{"formula": "second saddle point along the reaction coordinate for In–As cleavage by OH⁻ in water (InAs modeled as an In(OH)₂(H₂O)-AsH₂ cluster)", "case": "no further explicit waters, etchant at 1 mol/L, hydrolysis; at this point: H transfer", "xc": "B3LYP-D4/C-PCM", "In–As_LG distance (LG: leaving group) [Å]": 4.227, "magnitude of the imaginary vibrational frequency [cm⁻¹]": 1172}
{"formula": "monoclinic HfO2", "sg": "P21/c", "case": "N on O's site next to Ta on Hf's site, on the O site with 4 Hf neighbours at a mean 2.20 Å, net spin 1 μB at charge +1 and 0 μB at charge 0, in a metastable form at charge +1", "xc": "DD-r2SCAN", "remark": "one charge is never the lowest (negative U)", "donor level (0/+1) above Ev [eV]": 1.73, "donor level (0/+1) below Ec [eV]": 4.85}
{"formula": "wurtzite AlN", "sg": "P6₃mc, no. 186", "case": "Sc–vacancy complex (Sc_Al–V_Al), total spin moment of 2 μB in the +1 charge state and 3 μB in the 0 charge state, with a metastable structure in the 0 charge state", "xc": "DD-r2SCAN", "remark": "the spin is unsure; may be a broken-symmetry spin state; the pair isn't bound at some charges; such values missed their lab check", "full width at half maximum of the emission band at 0 K for hole capture at charge 0 [eV]": 0.49}
{"formula": "hexagonal La₂O₃", "case": "Zr–O complex (Zr_La–Oᵢ), lowest-energy structure taken separately for each charge", "xc": "HSE06", "remark": "the supercell may bias an open shell's anisotropy; not checked against measurements", "change in defect formation energy at -1.5% volumetric strain under hydrostatic deformation, charge state +2, Fermi level at the VBM [meV]": 76, "change in defect formation energy at +1.5% volumetric strain under hydrostatic deformation, charge state +2, Fermi level at the VBM [meV]": -84, "formation enthalpy change of the defect in charge state +2 with -2% equibiaxial strain in the (001) plane, Fermi energy at the valence-band edge [meV]": 5, "formation enthalpy change of the defect in charge state +2 with +2% equibiaxial strain in the (001) plane, Fermi energy at the valence-band edge [meV]": 134, "strain-induced shift in formation energy for the lowest-energy defect orientation, uniaxial stress along [100], -1% strain, q = +2, EF = E_VBM [meV]": 11, "strain-induced shift in formation energy for the lowest-energy defect orientation, uniaxial stress along [100], +1% strain, q = +2, EF = E_VBM [meV]": -9}
{"formula": "HfO₂:Sc (Pca2₁, 12.5% cation-site substitution, 3.12% of O sites vacant for charge balance)", "case": "(001) film, 0% biaxial strain, Hf₂₈Sc₄O₆₂ SQS cell, single domain, axis 1 = long axis, axis 3 ∥ P (fluorite reference)", "xc": "LDA", "remark": "not checked against measurements", "stiffness coefficient C44 [GPa]": 80, "stiffness coefficient C55 [GPa]": 76, "stiffness coefficient C66 [GPa]": 115}
{"formula": "decomposition of MoCl₄* to MoCl₃* + Cl* over silicon-terminated tetragonal MoSi₂(112) with preadsorbed iodine (5.6 atoms/nm²)", "case": "1.24 nm² surface supercell", "xc": "harmonic transition-state theory on optB88-vdW//rev-vdW-DF2", "remark": "the same calculation in rev-vdW-DF2 missed its lab check on clean surfaces' barriers; the surface itself rearranges; the layer rearranges into a higher form than its reference, and a lower one may exist; the barrier may be too high, as the path starts above the reactants' lowest state; the saddle has no imaginary mode on a rigid slab; the search may have missed a lower arrangement of the layer; may be too fast, as any rise to the separated fragments isn't counted", "log10(k1/s⁻¹), forward step, T = 200 °C": 3.5, "log10(k1/s⁻¹), forward step, T = 300 °C": 4.9, "log10(k1/s⁻¹), forward step, T = 400 °C": 6.0}
{"formula": "W on Hf's site near the interface of amorphous HfO2 on monolayer WSe2", "case": "2.7 Å into the amorphous HfO2 from interface 1, at a site bonded to 7 O", "xc": "HISS", "remark": "one site in one model; includes a wider rearrangement of the stack; not converged with the cell's size; the same calculation in HSE06 missed its lab check", "effective correlation energy U (negative for negative-U behavior), charge state 0 [eV]": 1.01, "effective correlation energy U (negative for negative-U behavior), charge state -1 [eV]": 0.25}
{"formula": "a-In–Ga–Zn–O with cation ratio In:Ga:Zn = 1:4:1", "case": "O atom (neighbours Ga at 1.82 Å (which has 4 O), Ga at 1.85 Å (4 O), Zn at 2.22 Å (5 O)), quenched sample no. 5, free of defects", "xc": "LAK ΔSCF on r2SCAN geometries", "remark": "not checked against measurements; a learned potential made the glass", "O 1s XPS binding energy shift vs. the mean over O atoms in the defect-free film [eV]": 0.36}
{"formula": "amorphous Ta2O5 with 4.7 OH per nm²", "case": "surface Ta atom (bonded to 5 O, and to N of the adsorbate; 3.7 Å below the adsorbate-free surface's top heavy atom) beside the adsorbed product of the step O-Ti(NMe2)3* + H2O → O-Ti(NMe2)2(OH)* + HNMe2 (earlier: Ti(NMe2)4 binds at O-H and loses NMe2 as HNMe2), coverage 0.79 per nm²", "xc": "PBEsol ΔSCF on r2SCAN+rVV10 geometries", "remark": "its lab check passed, but had no case like this; one small patch, and a learned potential made the glass; the surface is metastable, as it has a lower form; its calibration, in a metal, may not carry over; the product may have lower forms; less sure for a transition metal in a compound", "Ta 4f7/2 BE (vs. E_vac of the adsorbate-free surface, one-point calibration to experiment) [eV]": 30.14}
{"formula": "amorphous Al2O3 on amorphous In3GaZn2O8", "case": "In atom (bonded to 5 O at 2.06 to 2.34 Å; 5.3 Å from the defect's centre; 7.0 Å into the amorphous In3GaZn2O8 from the other interface) at an O vacancy with added N (charge +4; spin moment 1 μB; 6.9 Å into the amorphous In3GaZn2O8 from the interface) in a stack", "xc": "PBEsol ΔSCF on HSE06 geometries", "remark": "atoms' shifts narrowly missed their lab check; one small model of the interface; includes a wider rearrangement of the stack; an unsure alignment; atoms move off their sites", "In 3d chemical shift due to initial-state effects, relative to the same atom in the defect-free system [eV]": 0.81, "final-state contribution to the In 3d core-level shift relative to the same atom without the defect [eV]": -0.04}
{"formula": "fluorinated w-ZnO(10-10) (11.9 F/nm²)", "case": "ligand transfer F* + Htfac → tfac* + HF (tfac = trifluoroacetylacetonate), which hands tfac to a top Zn atom (originally bonded to 4 F and 1 O), surface unit cell of 1.34 nm²", "xc": "HSE06-D3(BJ)//r2SCAN+rVV10", "remark": "not checked against measurements; the surface is metastable, as it has a lower form", "E_ads before reaction (negative = bound) [eV]": -0.81, "energy change of reaction, separated reactants to products after desorption [eV]": -0.35, "energy change from the separated reactants to the products as adsorbed, desorption not included [eV]": -0.59, "energy to desorb the gaseous product [eV]": 0.24, "energy change of reaction at infinite separation of reactants and products, using the lowest-energy form of the surface found [eV]": -0.30}
{"formula": "Hf₀.₅Zr₀.₅O₂ in the tetragonal P42/nmc structure with 3.12% N and 3.12% F on the anion sublattice", "case": "stress-free, Hf₁₆Zr₁₆O₆₀N₂F₂ SQS supercell, one configuration", "xc": "LDA", "remark": "not checked against measurements; the tetragonal cell is distorted, and is tetragonal only on average", "direction-averaged optical permittivity": 5.39}
{"formula": "amorphous Ga-Zn-O with Ga:Zn = 1:2", "case": "O atom (neighbours Zn at 1.91 Å (which has 4 O), Zn at 1.96 Å (3 O), Zn at 2.00 Å (4 O), Zn at 2.14 Å (4 O); 2.91 Å from the defect) at an O vacancy (charge +2; the missing O was bonded to 3 Zn; nearest metals Zn at 1.8 Å, Zn at 1.9 Å, Ga at 3.0 Å, Ga at 3.1 Å and Ga at 3.2 Å)", "xc": "HSE06 ΔSCF on r2SCAN geometries", "remark": "not checked against measurements; a learned potential made the glass; includes a lasting rearrangement of the glass; without the cell's charged background, about 0.2 eV higher per unit of positive charge", "O 1s XPS binding energy shift vs. the mean over O atoms in the defect-free film [eV]": 0.08}
{"formula": "α-quartz SiO2", "sg": "P3221", "case": "Sn on Si's site next to interstitial Li, in its lowest form at each charge", "xc": "HSE06", "remark": "not checked against measurements", "relaxation volume in charge state +1 with the Fermi level at the valence band maximum [Å3]": 16.1, "relaxation volume for q = +1, EF at the CBM [Å3]": 32.9, "gradient of formation energy against tensile biaxial strain, (001) plane, charge +1, p-type limit (EF at VBM) [meV/%]": -80, "rate of change of the formation energy with uniaxial-stress tensile strain along [100], q = +1, Fermi energy at the valence band edge, lowest value over orientations [meV/%]": -59, "maximum strain derivative of the defect formation energy over orientations, uniaxial tension along [100], charge state +1, Fermi level at the VBM [meV/%]": 3}
{"formula": "TaSi2", "sg": "P6222", "case": "Os migration by the vacancy mechanism, on Ta's site, paired with a vacancy of Ta", "xc": "r2SCAN", "remark": "this method missed its lab check; an upper bound", "Q at fixed vacancy concentration [eV]": 5.61}
{"formula": "clean Mo(110)", "case": "surface Mo atom (bonded to 10 Mo, and to O of the adsorbate; 0.1 Å above the adsorbate-free surface's top heavy atom; one of 2 alike) beside intact adsorbed Cr(CO)6, adsorbed at an areal density of 0.89/nm²", "xc": "r2SCAN ΔSCF on r2SCAN+rVV10 geometries", "remark": "its lab check passed, but had no case like this", "binding energy of the Mo 3d5/2 photoemission line (zero at the Fermi level, calibrated using one measured line) [eV]": 227.85, "Mo 3d5/2 BE shift from the substrate signal [eV]": -0.04, "initial-state term of ΔEB(Mo 3d5/2) relative to the substrate line [eV]": 0.09, "Mo 3d5/2 XPS shift due to final-state effects, measured from the substrate's own peak [eV]": -0.13}
{"formula": "product complex of the gas-phase protolysis Nb((CH3)3CN)(N(CH3)2)3 + HI → Nb((CH3)3CN)(N(CH3)2)2I + HN(CH3)2", "case": "calculated as a singlet", "xc": "ωB97X-D3(BJ)", "scissile Nb–N bond distance [Å]": 2.40, "Mayer bond order (MBO) of the Nb–N bond cleaved during the reaction": 0.35, "scissile H–I bond distance [Å]": 2.80, "Mayer bond order (MBO) of the H–I bond cleaved during the reaction": 0.03, "Nb–I distance (bond formed in the reaction) [Å]": 2.82, "Mayer bond index of the Nb-I bond that the reaction creates": 0.86}
{"formula": "α-GaN", "case": "S–Sc complex (S_N–Sc_Ga), q = +1, C3v", "xc": "HSE06 at r2SCAN's lattice", "average distance between the defect S atom and 3 neighboring Ga atoms [Å]": 2.248}
{"formula": "carbon on the oxygen site with added hydrogen near the interface of a-SiO₂ on a-InGaZnO₄", "case": "d_int = 4.0 Å (in a-InGaZnO₄, from interface #1)", "xc": "HSE06", "remark": "one site in one model; includes a wider rearrangement of the stack; an unsure charge correction; its depth differs with its charge; not checked against measurements", "H binding energy at fixed charge state q = +4 (free-atom reference, positive = bound) [eV]": 0.53}
{"formula": "isolated Fe adatom on H-passivated Si(111) with one H per top-layer Si atom", "case": "including reactive configurations with the surface", "xc": "HSE06+D3(BJ)//r2SCAN+rVV10", "remark": "the same calculation in r2SCAN+rVV10 missed its lab check; an atom lies within the surface; it reacts with the surface, and a lower structure may well be missing", "single-atom adsorption strength relative to the gas-phase atom (higher = more strongly bound) [eV]": 2.09}
{"formula": "corundum (Al₂O₃)", "case": "C–Zn complex (C_Al–Zn_Al), q = +1, point group C1", "xc": "HSE06 at r2SCAN's lattice", "average distance between the defect C atom and 3 neighboring O atoms [Å]": 1.290}
{"formula": "O vacancy with added H and F near the interface of Si4O5N2 on Si(001)", "case": "d_int = 0.3 Å (in a-Si₄O₅N₂, from interface #1)", "xc": "HSE06", "remark": "one site in one model; its depth differs with its charge; this method missed its lab check", "A_iso(29Si) of the atom with the highest spin population, q = +1 [MHz]": -263.2}
{"formula": "a Ga vacancy near the interface of pseudomorphic Al0.25Ga0.75N on GaN(0001)", "case": "4.2 Å into the Al0.25Ga0.75N from interface 1, the Ga face, (0001), of GaN against Al0.25Ga0.75N, at a site bonded to 4 N", "xc": "HSE06", "remark": "one site in one model", "net spin magnetic moment in charge state -3 [μ_B]": 0.00, "closest N–N distance across the vacancy at charge -3 [Å]": 3.53}
{"formula": "Si on C's site near the interface of nitrided SiO2 on the polar faces of 4H-SiC", "case": "0.7 Å into the 4H-SiC from interface 1, the Si face, (0001), of 4H-SiC against nitrided SiO2, at a site bonded to 4 Si", "xc": "r2SCAN", "remark": "one site in one model; one charge is only metastable; includes a wider rearrangement of the stack; its rebonding leaves an atom further out short of a bond; not converged with the cell's size; the same calculation in HSE06 missed its lab check", "(+4/+2) charge transition level above the VBM of 4H-SiC [eV]": -0.55}
{"formula": "HfO₂:In (Pca2₁, 6.25% cation-site substitution, 1.56% of O sites vacant for charge balance)", "case": "epitaxially strained to the (111) plane of the polar phase at 0% biaxial strain, in its own lowest-energy orientation, single Hf₃₀In₂O₆₃ SQS", "xc": "PBEsol", "remark": "not checked against measurements", "relative energy (polar Pca2_1 film = 0) [meV per formula unit]": 0.0}
{"formula": "amorphous In-Ga-Zn oxide (In:Ga:Zn = 2:3:1)", "case": "Ga atom (neighbours O at 1.80, 1.81, 1.82 and 1.91 Å; nearest metal Ga at 2.81 Å; 2.28 Å from the defect) at an O vacancy (charge +2; the missing O was bonded to 1 In and 2 Ga; nearest metals Ga at 2.3 Å, Ga at 2.4 Å, In at 2.6 Å, Zn at 2.8 Å and Ga at 3.1 Å)", "xc": "r2SCAN", "remark": "not checked against measurements; a learned potential made the glass; includes a lasting rearrangement of the glass; without the cell's charged background, about 0.2 eV higher per unit of positive charge; with the core hole its sign may differ", "initial-state Ga 1s core-level binding energy shift relative to the Ga average in the defect-free film [eV]": -0.05, "ΔEB(Ga 1s, initial state) with respect to the same site in the defect-free cell [eV]": 0.47}
{"formula": "MgSiO₃ (amorphous)", "case": "one Ne atom", "xc": "r2SCAN+rVV10", "remark": "not checked against measurements; a learned potential made the glass; in some cells counted from a lower form of the glass", "median over 5 cells of the minimum solution energy (relative to the free gas, negative if bound) [eV]": -0.05, "median of the minimum-energy-site solution energies of 5 cells (ZPVE included, free gas as reference, negative means bound) [eV]": -0.02}
{"formula": "amorphous In-Ga-Zn oxide (In:Ga:Zn = 1:3:6)", "case": "Ga atom (bonded to 4 O; 3.27 Å from the defect) at an O vacancy holding one H (charge +1; as H on metal; the missing O was bonded to 1 Ga and 3 Zn; nearest metals Zn at 1.6 Å, Ga at 2.3 Å, Zn at 2.5 Å, Ga at 3.0 Å and Zn at 3.2 Å)", "xc": "LAK on r2SCAN geometries", "remark": "such values missed their lab check; a learned potential made the glass", "⁷¹Ga quadrupolar coupling constant C_Q [MHz]": 10.2}
{"formula": "monoclinic Hf₀.₅Zr₀.₅O₂ of space group P21/c doped with Sc at a 3.12% cation-site fraction and H at a 1.56% anion-site fraction", "case": "stress-free, Zr₁₆Hf₁₅ScO₆₃H SQS supercell, one configuration", "xc": "HSE06", "tr(ε^S)/3 (static, relative)": 17.9, "lowest eigenvalue of the clamped static dielectric tensor": 15.2, "intermediate principal value of the clamped static dielectric tensor": 18.5, "largest principal low-frequency dielectric constant, clamped (fixed strain)": 20.0}
{"formula": "loss of SiH₃ from adsorbed SiH₃CH₃, giving CH₃* and SiH₃*, on Si-terminated CoSi₂(111) already carrying 6.3 CH₂CHCH₂ per nm²", "case": "1.12 nm² surface supercell", "xc": "r2SCAN+rVV10//rev-vdW-DF2", "remark": "not checked against measurements; the surface itself rearranges; the layer rearranges into a higher form than its reference, and a lower one may exist; the search may have missed a lower arrangement of the layer", "reaction energy at infinite separation of the adsorbed species [eV]": 1.02}
{"formula": "Ga vacancy with added 2 H near the interface of SiO2 on the polar faces of GaN", "case": "3.3 Å inside GaN from interface 1, SiO₂/GaN on the (0001) Ga face", "xc": "HSE06", "remark": "one site in one model; not checked against measurements", "binding energy (positive if bound) relative to 2 separate atoms of interstitial H 4.8 Å into the GaN (Fermi level at mid-gap of GaN) [eV]": 7.03, "binding energy (positive if bound) relative to 2 separate atoms of interstitial H 4.8 Å into the GaN (Fermi level at the CBM of GaN) [eV]": 6.16}
{"formula": "CSi", "sg": "P6₃mc, no. 186", "case": "interstitial helium at the basal 90° Shockley partial with an carbon core, 4H polytype, Burgers vector 1/3⟨1-100⟩, line along ⟨11-20⟩, glide plane (0001), core structure: glide set, with the double-period reconstruction, one defect per 12.3 Å of line", "xc": "HSE06 on r2SCAN geometries", "remark": "the same calculation in r2SCAN missed its lab check in Si", "Eb to the dislocation (q = 0, Eb > 0 attractive) [eV]": 0.61}